Sr2FePtO6 [P21/c] / r2SCAN+U (remark: may be too low, without LO-TO splitting) / highest phonon frequency 737 cm-1
MnCoAl2 [P4/mmm] / r2SCAN / highest phonon frequency 390 cm-1 / mean phonon frequency 262 cm-1 / Debye temperature of the mean phonon frequency 503 K / widest phonon gap 11 cm-1 / zero point energy 48.8 meV/atom / isochoric specific heat at 298 K 0.516 J/(g K)